{"compound": "clean Ru(0001) surface", "system": "reaction Hf(NMe2)4 → C8H23HfN4* + H* (by C-H scission; Hf(NMe2)4 = tetrakis(dimethylamido)hafnium) at a full inhibitor layer of methoxytrimethylsilane (bound by SiMe3(OMe) → SiC4H11O* + ½ H2; 2.5 per nm²), less one molecule per cell,, lateral cell area 1.57 nm², under 10 Pa of gas", "method": "transition-state theory on rev-vdW-DF2//r²SCAN+rVV10", "remark": "not checked against measurements; a higher saddle may lie on the way; an unconfirmed saddle; assumes that the H is carried off; no path to this product was searched; the inhibitors move aside, over an unknown barrier; with estimated vibrations", "log10 of the net rate per site in s⁻¹, ignoring competing reactions (150 °C)": 2.7, "log10 of the net rate per site in s⁻¹, ignoring competing reactions (250 °C)": 0.9, "log10 of the net rate per site in s⁻¹, ignoring competing reactions (350 °C)": -0.3}
{"compound": "amorphous Si3N4 surface with 4.3 NH2 nm⁻² and 4.3 NH nm⁻²", "system": "reaction N-H* + MoO2Cl2 → N-MoO2Cl* + HCl at a full inhibitor layer of CF3C2H4SH (bound by CF3C2H4SH + NH2* → C3H4SF3* + NH3; 3.4 per nm²), less one molecule per cell,, lateral cell area 1.16 nm², under 10 Pa of gas", "method": "transition-state theory on rev-vdW-DF2//r²SCAN+rVV10", "remark": "not checked against measurements; a lower path may exist; its edge-sharing tetrahedra may be unusually reactive; one patch of a glass that a learned potential made; the reference layer relaxed to a lower form; the slab has a lower form; with estimated vibrations", "log10 of the net rate per site in s⁻¹, ignoring competing reactions (250 °C)": -3.6, "log10 of the net rate per site in s⁻¹, ignoring competing reactions (400 °C)": -3.0, "log10 of the net rate per site in s⁻¹, ignoring competing reactions (550 °C)": -2.6}
{"compound": "amorphous SiO2 with 4.1 OH per nm²", "system": "reaction O-H* + MoO2Cl2 → O-MoO2Cl* + HCl at a full inhibitor layer of butyl(dimethylamino)dimethylsilane (bound by SiMe2(nBu)(NMe2) + H* → SiC6H15* + C2H7N; 2.1 per nm²), 1.45 nm² cell, gas at 10 Pa", "method": "transition-state theory on HSE06-D3(BJ)//r²SCAN+rVV10", "remark": "not checked against measurements; one patch of a glass that a learned potential made; the slab has a lower form; with estimated vibrations", "log10 of the net rate per site in s⁻¹, ignoring competing reactions (250 °C)": -3.6, "log10 of the net rate per site in s⁻¹, ignoring competing reactions (400 °C)": -2.9, "log10 of the net rate per site in s⁻¹, ignoring competing reactions (550 °C)": -2.4}
{"compound": "clean Mo(110) surface", "system": "reaction Hf(NMe2)4 → Hf(NMe2)3* + NMe2* (Hf(NMe2)4 = tetrakis(dimethylamido)hafnium) at a full inhibitor layer of aniline (bound by aniline → C6H6N* + ½ H2; 2.6 per nm²), lateral cell area 1.54 nm², under 10 Pa of gas", "method": "transition-state theory on r²SCAN+rVV10", "remark": "not checked against measurements; from a constrained structure, not a true saddle; the final products' energy is unknown; with estimated vibrations", "log10 of the net rate per site in s⁻¹, ignoring competing reactions (150 °C)": -34.4, "log10 of the net rate per site in s⁻¹, ignoring competing reactions (250 °C)": -29.1, "log10 of the net rate per site in s⁻¹, ignoring competing reactions (350 °C)": -25.4}
{"compound": "bare C54-TiSi2(001)", "system": "reaction MoCl5 → MoCl4* + Cl* at a full inhibitor layer of acetic acid (bound by AcOH → C2H3O2* + H*; 3.2 per nm²), 1.57 nm² cell, gas at 10 Pa", "method": "transition-state theory on rev-vdW-DF2//r²SCAN+rVV10", "remark": "not checked against measurements; an unconfirmed saddle; other bonds change too; the slab has a lower form; with estimated vibrations", "log10 of the net rate per site in s⁻¹, ignoring competing reactions (250 °C)": 4.1, "log10 of the net rate per site in s⁻¹, ignoring competing reactions (400 °C)": 4.1, "log10 of the net rate per site in s⁻¹, ignoring competing reactions (550 °C)": 3.8}
{"compound": "amorphous HfO2 with 6.7 OH per nm²", "system": "reaction O-H* + SiH4 → O-SiH3* + H2, 1.19 nm² cell, gas at 10 Pa", "method": "transition-state theory on optB88-vdW//r²SCAN+rVV10", "remark": "r2SCAN+rVV10 missed its lab check on sticking probabilities; one patch of a glass that a learned potential made", "log10 of the net rate per site in s⁻¹, ignoring competing reactions (150 °C)": -3.6, "log10 of the net rate per site in s⁻¹, ignoring competing reactions (250 °C)": -2.7, "log10 of the net rate per site in s⁻¹, ignoring competing reactions (350 °C)": -2.0, "log10 of the net rate per site in s⁻¹, ignoring competing reactions (450 °C)": -1.5}
{"compound": "clean W(110) surface", "system": "reaction [C5H14NSi]* + Si2Cl6 → Cl* + [C5H14NSi]Si(SiCl3)Cl2* at a full inhibitor layer of (dimethylamino)trimethylsilane (bound by SiMe3(NMe2) → SiC5H14N* + ½ H2; 2.0 per nm²), lateral cell area 1.48 nm², under 10 Pa of gas", "method": "transition-state theory on optB88-vdW//r²SCAN+rVV10", "remark": "not checked against measurements; an unconfirmed saddle; the product can fall back, so it assumes a further step that takes 1 s; with estimated vibrations", "log10 of the net rate per site in s⁻¹, ignoring competing reactions (250 °C)": -12.5, "log10 of the net rate per site in s⁻¹, ignoring competing reactions (400 °C)": -13.0, "log10 of the net rate per site in s⁻¹, ignoring competing reactions (550 °C)": -13.2}
{"compound": "hydroxylated monoclinic ZrO2(-111), with 4.5 bridging OH per nm²", "system": "reaction [C2H5O]* + HfCl4 → Cl* + [C2H5O]HfCl3* at a full inhibitor layer of ethanol (bound by EtOH + OH* → C2H5O* + H2O; 4.5 per nm²), 1.33 nm² cell, gas at 10 Pa", "method": "transition-state theory on rev-vdW-DF2//r²SCAN+rVV10", "remark": "not checked against measurements; from a constrained structure, not a true saddle; in the adsorbed product the ligand only bridges to the surface; other bonds change too; the separated products may be too high; with estimated vibrations", "log10 of the net rate per site in s⁻¹, ignoring competing reactions (150 °C)": 1.1, "log10 of the net rate per site in s⁻¹, ignoring competing reactions (250 °C)": 0.8, "log10 of the net rate per site in s⁻¹, ignoring competing reactions (350 °C)": 0.7}
{"compound": "bare TiN(100)", "system": "reaction [C2H6N]* + Ru(chd)(CO)3 → [C2H6N]Ru(chd)(CO)2* + CO (Ru(chd)(CO)3 = tricarbonyl(1,3-cyclohexadiene)ruthenium) at a full inhibitor layer of bis(dimethylamino)dimethylsilane (bound by SiMe2(NMe2)2 → SiC4H12N* + C2H6N*; 1.1 per nm²), 1.78 nm² cell, gas at 10 Pa", "method": "transition-state theory on optB88-vdW//r²SCAN+rVV10", "remark": "not checked against measurements; a spectator ligand has slipped on or left its metal; from a constrained structure, not a true saddle; its electronic state is in doubt; the true top may be higher; with estimated vibrations", "log10 of the net rate per site in s⁻¹, ignoring competing reactions (150 °C)": -18.8, "log10 of the net rate per site in s⁻¹, ignoring competing reactions (250 °C)": -15.8, "log10 of the net rate per site in s⁻¹, ignoring competing reactions (350 °C)": -13.7}
{"compound": "model native oxide of Cu: Cu2O(100), bridging OH coverage 5.6 per nm²", "system": "reaction [C2H5O]* + Hf(NMe2)4 → NMe2* + [C2H5O]Hf(NMe2)3 (Hf(NMe2)4 = tetrakis(dimethylamido)hafnium) at a full inhibitor layer of ethanol (bound by EtOH + OH* → C2H5O* + H2O; 5.6 per nm²), less one molecule per cell,, lateral cell area 1.43 nm², under 10 Pa of gas", "method": "transition-state theory on r²SCAN+rVV10", "remark": "not checked against measurements; from a constrained structure, not a true saddle; in the adsorbed product the ligand only bridges to the surface; other bonds change too; with estimated vibrations", "log10 of the net rate per site in s⁻¹, ignoring competing reactions (150 °C)": -25.8, "log10 of the net rate per site in s⁻¹, ignoring competing reactions (250 °C)": -22.1, "log10 of the net rate per site in s⁻¹, ignoring competing reactions (350 °C)": -19.6}
{"compound": "amorphous Al2O3 with 7.2 OH per nm²", "system": "reaction O-H* + MoCp2H2 → O-MoH2(C5H5)* + CpH (MoCp2H2 = bis(cyclopentadienyl)dihydridomolybdenum) at a full inhibitor layer of bis(dimethylamino)dimethylsilane (bound by SiMe2(NMe2)2 + H* → SiC4H12N* + C2H7N; 1.8 per nm²), less one molecule per cell,, 1.11 nm² cell, gas at 10 Pa", "method": "transition-state theory on r²SCAN+rVV10", "remark": "not checked against measurements; one patch of a glass that a learned potential made; the slab has a lower form; with estimated vibrations", "log10 of the net rate per site in s⁻¹, ignoring competing reactions (150 °C)": -11.7, "log10 of the net rate per site in s⁻¹, ignoring competing reactions (250 °C)": -9.7, "log10 of the net rate per site in s⁻¹, ignoring competing reactions (350 °C)": -8.4}
{"compound": "clean Cu(111) surface", "system": "reaction PhPO3H2 → C6H6O3P* + H* (by C-H scission; PhPO3H2 = phenylphosphonic acid), lateral cell area 0.88 nm², under 10 Pa of gas", "method": "transition-state theory on rev-vdW-DF2//r²SCAN+rVV10", "remark": "this method missed its lab check on sticking probabilities; assumes that the H is carried off; with estimated vibrations", "log10 of the net rate per site in s⁻¹, ignoring competing reactions (150 °C)": -8.2, "log10 of the net rate per site in s⁻¹, ignoring competing reactions (250 °C)": -6.8, "log10 of the net rate per site in s⁻¹, ignoring competing reactions (350 °C)": -5.9, "log10 of the net rate per site in s⁻¹, ignoring competing reactions (450 °C)": -5.1}
{"compound": "amorphous TiO2 surface bearing 4.1 OH groups per nm²", "system": "reaction BuPO3H2 → O2P(OH)Bu* + H* (by O-H scission; BuPO3H2 = butylphosphonic acid), lateral cell area 1.46 nm², under 10 Pa of gas", "method": "transition-state theory on r²SCAN+rVV10", "remark": "this method missed its lab check on sticking probabilities; one patch of a glass that a learned potential made; the product can fall back, so it assumes a further step that takes 1 s", "log10 of the net rate per site in s⁻¹, ignoring competing reactions (150 °C)": 2.2, "log10 of the net rate per site in s⁻¹, ignoring competing reactions (250 °C)": 1.9, "log10 of the net rate per site in s⁻¹, ignoring competing reactions (350 °C)": 1.4, "log10 of the net rate per site in s⁻¹, ignoring competing reactions (450 °C)": -0.6}